DFT results

| crystal | system | functional | shortest distance from the molecule's H to the surface's Mo [Å] | height of the precursor's Mo above the undisturbed layer's top heavy atom [Å] | net Bader charge of the adsorbed molecule [e] |
|---|---|---|---|---|---|
| bare Mo(110) | tetrakis(dimethylamido)molybdenum adsorbed on a full inhibitor layer of acetylacetone (enol) (bound by Hacac → C5H7O2* + ½ H2; 3.3 per nm²), less one molecule per cell,, 1.54 nm² cell | r2SCAN+rVV10 | 3.12 | 3.1 | 0.26 |